Relaxed structures from a DFT study of HN(CH3)2 adsorbed on Al-terminated γ-TiAl(110) precovered with 17.5 Al per nm²

They can include metastable forms and reference structures, such as a clean host or a free molecule. Learned potentials proposed many of the starting structures, and made any amorphous part.

A slab (Al72C2H7NTi36), relaxed in rev-vdW-DF2 with the first 48 atoms held:
118
Lattice="12.1905 0 0 -4.0635 11.2331 0 0 0 27.5" pbc="T T F"
Al 0 1.404 6
Al 4.064 1.404 6
Al 8.127 1.404 6
Al 0 4.212 6
Al 4.064 4.212 6
Al 8.127 4.212 6
Al 0 7.021 6
Al 4.064 7.021 6
Al 8.127 7.021 6
Al 0 9.829 6
Al 4.064 9.829 6
Al 8.127 9.829 6
Ti 2.032 0 7.404
Ti 6.095 0 7.404
Ti 10.159 0 7.404
Ti 2.032 2.808 7.404
Ti 6.095 2.808 7.404
Ti 10.159 2.808 7.404
Ti -2.032 5.617 7.404
Ti 2.032 5.617 7.404
Ti 6.095 5.617 7.404
Ti -2.032 8.425 7.404
Ti 2.032 8.425 7.404
Ti 6.095 8.425 7.404
Al 0 1.404 8.808
Al 4.064 1.404 8.808
Al 8.127 1.404 8.808
Al 0 4.212 8.808
Al 4.064 4.212 8.808
Al 8.127 4.212 8.808
Al 0 7.021 8.808
Al 4.064 7.021 8.808
Al 8.127 7.021 8.808
Al 0 9.829 8.808
Al 4.064 9.829 8.808
Al 8.127 9.829 8.808
Ti 2.032 0 10.212
Ti 6.095 0 10.212
Ti 10.159 0 10.212
Ti 2.032 2.808 10.212
Ti 6.095 2.808 10.212
Ti 10.159 2.808 10.212
Ti -2.032 5.617 10.212
Ti 2.032 5.617 10.212
Ti 6.095 5.617 10.212
Ti -2.032 8.425 10.212
Ti 2.032 8.425 10.212
Ti 6.095 8.425 10.212
Al 0.002 1.398 11.624
Al 4.061 1.4 11.62
Al 8.127 1.4 11.619
Al 0.002 4.214 11.616
Al 4.063 4.213 11.616
Al 8.126 4.211 11.615
Al -0.001 7.026 11.622
Al 4.065 7.025 11.621
Al 8.126 7.027 11.625
Al -0.004 9.828 11.629
Al 4.067 9.829 11.627
Al 8.127 9.829 11.627
Ti 2.033 0 13.036
Ti 10.158 0.001 13.033
Ti 2.036 2.812 12.999
Ti 6.089 2.804 13.004
Ti 10.161 2.809 12.997
Ti -2.033 5.616 12.994
Ti 2.035 5.623 13.006
Ti 6.092 5.614 12.998
Ti -2.036 8.426 13.041
Ti 2.033 8.429 13.016
Ti 6.097 8.426 13.038
Ti 2.032 11.229 13.012
Al 0.004 1.416 14.423
Al 4.059 1.405 14.417
Al 8.127 1.404 14.408
Al 0.004 4.218 14.393
Al 4.062 4.213 14.402
Al 8.125 4.206 14.386
Al -0.007 7.024 14.416
Al 4.071 7.02 14.418
Al 8.124 7.008 14.423
Al -0.004 9.829 14.428
Al 4.066 9.827 14.43
Al 8.124 9.83 14.386
Al 6.094 0.002 15.846
Al 2.039 2.82 15.833
Al 6.09 2.797 15.843
Al 10.159 2.806 15.825
Al -2.028 5.62 15.818
Al 2.033 5.621 15.848
Al 6.092 5.6 15.829
Al 2.034 0.019 15.905
Al 10.152 0.011 15.894
Al -2.056 8.433 15.924
Al 2.031 8.414 15.851
Al 6.112 8.411 15.912
Al 4.07 1.415 17.329
Al 8.113 1.397 17.317
Al 0.012 1.485 17.268
Al -0.005 4.245 17.302
Al 4.065 4.211 17.318
Al 8.131 4.169 17.296
Al 8.132 6.922 17.273
Al -0.002 7.026 17.325
Al 4.067 7.006 17.326
Al 0.045 9.836 17.314
Al 4.019 9.819 17.314
Al 8.092 9.892 17.34
N 7.998 9.705 19.413
H 7.786 8.699 19.503
H -2.125 9.279 19.593
H 5.951 10.207 19.637
H -2.574 10.992 19.844
H 11.16 0.315 19.912
C -2.87 9.952 20.041
C 6.921 10.476 20.079
H -2.918 9.781 21.127
H 6.909 10.267 21.16

A slab (Al72C2H7NTi36), relaxed in rev-vdW-DF2 with the first 48 atoms held:
118
Lattice="12.1905 0 0 -4.0635 11.2331 0 0 0 27.5" pbc="T T F"
Al 0 1.404 6
Al 4.064 1.404 6
Al 8.127 1.404 6
Al 0 4.212 6
Al 4.064 4.212 6
Al 8.127 4.212 6
Al 0 7.021 6
Al 4.064 7.021 6
Al 8.127 7.021 6
Al 0 9.829 6
Al 4.064 9.829 6
Al 8.127 9.829 6
Ti 2.032 0 7.404
Ti 6.095 0 7.404
Ti 10.159 0 7.404
Ti 2.032 2.808 7.404
Ti 6.095 2.808 7.404
Ti 10.159 2.808 7.404
Ti -2.032 5.617 7.404
Ti 2.032 5.617 7.404
Ti 6.095 5.617 7.404
Ti -2.032 8.425 7.404
Ti 2.032 8.425 7.404
Ti 6.095 8.425 7.404
Al 0 1.404 8.808
Al 4.064 1.404 8.808
Al 8.127 1.404 8.808
Al 0 4.212 8.808
Al 4.064 4.212 8.808
Al 8.127 4.212 8.808
Al 0 7.021 8.808
Al 4.064 7.021 8.808
Al 8.127 7.021 8.808
Al 0 9.829 8.808
Al 4.064 9.829 8.808
Al 8.127 9.829 8.808
Ti 2.032 0 10.212
Ti 6.095 0 10.212
Ti 10.159 0 10.212
Ti 2.032 2.808 10.212
Ti 6.095 2.808 10.212
Ti 10.159 2.808 10.212
Ti -2.032 5.617 10.212
Ti 2.032 5.617 10.212
Ti 6.095 5.617 10.212
Ti -2.032 8.425 10.212
Ti 2.032 8.425 10.212
Ti 6.095 8.425 10.212
Al 0.001 1.404 11.627
Al 4.06 1.403 11.629
Al 8.131 1.404 11.627
Al 0.002 4.207 11.624
Al 4.062 4.208 11.62
Al 8.127 4.208 11.619
Al 0.002 7.023 11.616
Al 4.063 7.021 11.616
Al 8.126 7.02 11.615
Al -0.001 9.835 11.622
Al 4.065 9.833 11.621
Al 8.126 9.836 11.625
Ti 2.028 0.002 13.041
Ti 6.097 0.005 13.016
Ti 10.161 0.002 13.038
Ti 2.033 2.809 13.036
Ti 6.096 2.804 13.012
Ti 10.158 2.81 13.033
Ti -2.029 5.617 12.997
Ti 2.036 5.621 12.999
Ti 6.089 5.613 13.004
Ti -2.033 8.425 12.994
Ti 2.036 8.431 13.006
Ti 6.092 8.422 12.998
Al -0.003 1.406 14.386
Al 4.06 1.404 14.428
Al 8.13 1.402 14.431
Al 0.005 4.225 14.423
Al 4.06 4.214 14.417
Al 8.127 4.213 14.408
Al 0.005 7.027 14.393
Al 4.062 7.022 14.402
Al 8.125 7.015 14.386
Al -0.007 9.833 14.416
Al 4.071 9.829 14.418
Al 8.124 9.817 14.422
Al 6.095 2.81 15.846
Al -2.031 5.615 15.826
Al 2.039 5.629 15.833
Al 6.091 5.606 15.843
Al -2.028 8.429 15.818
Al 2.033 8.429 15.848
Al 6.092 8.408 15.829
Al 2.007 0.008 15.924
Al 2.035 2.827 15.904
Al 10.152 2.82 15.894
Al 2.032 11.223 15.851
Al 6.112 11.219 15.912
Al 4.109 1.411 17.314
Al 8.084 1.395 17.315
Al -0.034 1.469 17.34
Al 4.07 4.223 17.329
Al 8.113 4.206 17.318
Al 0.014 4.294 17.267
Al 4.065 7.02 17.318
Al 8.132 6.978 17.296
Al -0.005 7.054 17.302
Al 8.132 9.731 17.273
Al -0.002 9.835 17.325
Al 4.068 9.815 17.326
N -0.127 1.281 19.413
H 11.837 0.277 19.503
H 1.935 0.825 19.588
H 10.024 1.814 19.639
H 1.51 2.544 19.845
H -0.999 3.136 19.92
C 1.199 1.508 20.039
C 10.999 2.065 20.082
H 1.152 1.335 21.125
H 10.983 1.852 21.162

A slab (Al72C2H7NTi36), relaxed in rev-vdW-DF2 with the first 48 atoms held:
118
Lattice="12.1905 0 0 -4.0635 11.2331 0 0 0 27.5" pbc="T T F"
Al 0 1.404 6
Al 4.064 1.404 6
Al 8.127 1.404 6
Al 0 4.212 6
Al 4.064 4.212 6
Al 8.127 4.212 6
Al 0 7.021 6
Al 4.064 7.021 6
Al 8.127 7.021 6
Al 0 9.829 6
Al 4.064 9.829 6
Al 8.127 9.829 6
Ti 2.032 0 7.404
Ti 6.095 0 7.404
Ti 10.159 0 7.404
Ti 2.032 2.808 7.404
Ti 6.095 2.808 7.404
Ti 10.159 2.808 7.404
Ti -2.032 5.617 7.404
Ti 2.032 5.617 7.404
Ti 6.095 5.617 7.404
Ti -2.032 8.425 7.404
Ti 2.032 8.425 7.404
Ti 6.095 8.425 7.404
Al 0 1.404 8.808
Al 4.064 1.404 8.808
Al 8.127 1.404 8.808
Al 0 4.212 8.808
Al 4.064 4.212 8.808
Al 8.127 4.212 8.808
Al 0 7.021 8.808
Al 4.064 7.021 8.808
Al 8.127 7.021 8.808
Al 0 9.829 8.808
Al 4.064 9.829 8.808
Al 8.127 9.829 8.808
Ti 2.032 0 10.212
Ti 6.095 0 10.212
Ti 10.159 0 10.212
Ti 2.032 2.808 10.212
Ti 6.095 2.808 10.212
Ti 10.159 2.808 10.212
Ti -2.032 5.617 10.212
Ti 2.032 5.617 10.212
Ti 6.095 5.617 10.212
Ti -2.032 8.425 10.212
Ti 2.032 8.425 10.212
Ti 6.095 8.425 10.212
Al -0.001 1.41 11.622
Al 4.065 1.409 11.621
Al 8.126 1.411 11.625
Al -0.004 4.212 11.629
Al 4.067 4.213 11.628
Al 8.128 4.213 11.627
Al -0.002 7.017 11.62
Al 4.064 7.017 11.619
Al 8.129 7.015 11.624
Al 0 9.83 11.616
Al 4.062 9.828 11.615
Al 8.129 9.831 11.616
Ti 2.036 0.007 13.006
Ti 10.158 0.001 12.994
Ti 2.034 2.814 13.016
Ti 6.097 2.811 13.038
Ti 10.155 2.81 13.041
Ti -2.03 5.617 13.036
Ti 2.033 5.613 13.012
Ti 6.094 5.618 13.032
Ti -2.027 8.43 12.999
Ti 2.026 8.422 13.004
Ti 6.098 8.426 12.997
Ti 2.029 11.231 12.998
Al -0.007 1.409 14.416
Al 4.071 1.404 14.418
Al 8.124 1.392 14.423
Al -0.004 4.213 14.428
Al 4.067 4.212 14.431
Al 8.124 4.215 14.386
Al -0.004 7.023 14.417
Al 4.064 7.022 14.408
Al 8.132 7.034 14.422
Al -0.001 9.831 14.402
Al 4.062 9.824 14.386
Al 8.132 9.836 14.393
Al 2.033 0.006 15.848
Al 10.162 0.006 15.818
Al 2.031 5.62 15.846
Al -2.024 8.439 15.833
Al 2.027 8.415 15.843
Al 6.096 8.425 15.826
Al 2.029 11.218 15.829
Al 2.032 2.799 15.851
Al 6.112 2.796 15.912
Al 10.134 2.818 15.924
Al -2.028 5.637 15.904
Al 6.089 5.63 15.894
Al 8.132 1.308 17.273
Al -0.002 1.411 17.325
Al 4.068 1.391 17.326
Al 0.045 4.221 17.315
Al 4.02 4.204 17.315
Al 8.092 4.28 17.34
Al 0.007 7.033 17.329
Al 4.05 7.015 17.318
Al 8.141 7.104 17.266
Al 0.002 9.829 17.318
Al 4.068 9.788 17.296
Al 8.122 9.864 17.302
N 7.994 4.092 19.412
H 7.763 3.089 19.5
H 10.054 3.627 19.59
H 5.958 4.636 19.635
H 9.637 5.348 19.845
H 7.131 5.95 19.922
C 9.321 4.312 20.039
C 6.932 4.881 20.081
H 9.272 4.14 21.125
H 6.913 4.665 21.16
